Formula & Space group & Case & Theory & Remark & Result \\
\hline
IrAl & Pm$\bar{3}$m & Ti$_{Al}$ defect & PBEsol & not checked against measurements & E$_f$ − E$_f$,min for Ti sites, Ir-rich limit bounded by zero native defect formation energy 0.00 eV; E$_f$ − E$_f$,min for Ti sites, Al-rich limit bounded by zero native defect formation energy 0.00 eV; E$_f$ − E$_f$,min for Ti sites at mid-range chemical potentials 0.00 eV \\
Al$_3$Nb & I4/mmm & Ti$_{Al}$ defect, D0_22-ordered, aluminum site at Wyckoff 2b & r2SCAN & not checked against measurements & E$_f$ − E$_f$,min for Ti sites, Al-rich limit bounded by zero native defect formation energy 3.33 eV; E$_f$ − E$_f$,min for Ti sites, Nb-rich limit bounded by zero native defect formation energy 0.00 eV; E$_f$ − E$_f$,min for Ti sites at mid-range chemical potentials 1.14 eV \\
Mo$_3$Al & Pm$\bar{3}$n & Ti$_{Al}$ defect & RPBE & not checked against measurements & E$_f$ − E$_f$,min for Ti sites, Mo-rich limit bounded by zero native defect formation energy 0.00 eV; E$_f$ − E$_f$,min for Ti sites, Al-rich limit bounded by zero native defect formation energy 1.93 eV; E$_f$ − E$_f$,min for Ti sites at mid-range chemical potentials 0.67 eV \\
NiAl & Pm$\bar{3}$m & Ti$_{Ni}$ defect & PBEsol & not checked against measurements; it's magnetic in only some functionals & E$_f$ − E$_f$,min for Ti sites, Ni-rich limit bounded by zero native defect formation energy 2.53 eV; E$_f$ − E$_f$,min for Ti sites, Al-rich limit bounded by zero native defect formation energy 0.54 eV; E$_f$ − E$_f$,min for Ti sites at mid-range chemical potentials 1.54 eV \\
CuAl & C2/m & Ti$_{Al}$ defect, Al(2d) site, cell angle β = 125° & PBEsol & not checked against measurements & E$_f$ − E$_f$,min for Ti sites, Cu-rich limit bounded by zero native defect formation energy 0.32 eV; E$_f$ − E$_f$,min for Ti sites, Al-rich limit bounded by zero native defect formation energy 0.88 eV; E$_f$ − E$_f$,min for Ti sites at mid-range chemical potentials 0.41 eV \\
Ni2Al3 & P-3m1 & interstitial Ti & PBEsol & not checked against measurements & E$_f$ − E$_f$,min for Ti sites, Ni-rich limit bounded by zero native defect formation energy 0.00 eV; E$_f$ − E$_f$,min for Ti sites, Al-rich limit bounded by zero native defect formation energy 0.00 eV; E$_f$ − E$_f$,min for Ti sites at mid-range chemical potentials 0.00 eV \\
Mo$_3$Si & Pm$\bar{3}$n & Ti$_{Si}$ defect & r2SCAN & not checked against measurements & E$_f$ − E$_f$,min for Ti sites, Mo-rich limit bounded by zero native defect formation energy 0.00 eV; E$_f$ − E$_f$,min for Ti sites, Si-rich limit bounded by zero native defect formation energy 3.63 eV; E$_f$ − E$_f$,min for Ti sites at mid-range chemical potentials 1.68 eV \\
VSi2 & P6222 & Ti on Si's site & r2SCAN & not checked against measurements & E$_f$ − E$_f$,min for Ti sites, V-rich limit bounded by zero native defect formation energy 0.00 eV; E$_f$ − E$_f$,min for Ti sites, Si-rich limit bounded by zero native defect formation energy 5.11 eV; E$_f$ − E$_f$,min for Ti sites at mid-range chemical potentials 2.48 eV \\
RuSi & Pm$\bar{3}$m & Ti$_{Ru}$ defect & PBEsol & not checked against measurements; it's magnetic in only some functionals & E$_f$ − E$_f$,min for Ti sites, Ru-rich limit bounded by zero native defect formation energy 2.38 eV; E$_f$ − E$_f$,min for Ti sites, Si-rich limit bounded by zero native defect formation energy 0.00 eV; E$_f$ − E$_f$,min for Ti sites at mid-range chemical potentials 0.82 eV \\
RuAl & Pm$\bar{3}$m & Ti$_{Al}$ defect & PBEsol & not checked against measurements & E$_f$ − E$_f$,min for Ti sites, Ru-rich limit bounded by zero native defect formation energy 0.00 eV; E$_f$ − E$_f$,min for Ti sites, Al-rich limit bounded by zero native defect formation energy 0.00 eV; E$_f$ − E$_f$,min for Ti sites at mid-range chemical potentials 0.00 eV \\
Ru$_2$Al$_3$ & I4/mmm & Ti$_{Al}$ defect, Al site with multiplicity 2 and Wyckoff letter a & r2SCAN & not checked against measurements & E$_f$ − E$_f$,min for Ti sites, Ru-rich limit bounded by zero native defect formation energy 0.00 eV; E$_f$ − E$_f$,min for Ti sites, Al-rich limit bounded by zero native defect formation energy 0.00 eV; E$_f$ − E$_f$,min for Ti sites at mid-range chemical potentials 0.00 eV \\
TaSi$_2$ & P6$_2$22 & Ti$_{Ta}$ defect & PBEsol & not checked against measurements & E$_f$ − E$_f$,min for Ti sites, Ta-rich limit bounded by zero native defect formation energy 0.67 eV; E$_f$ − E$_f$,min for Ti sites, Si-rich limit bounded by zero native defect formation energy 0.00 eV; E$_f$ − E$_f$,min for Ti sites at mid-range chemical potentials 0.00 eV \\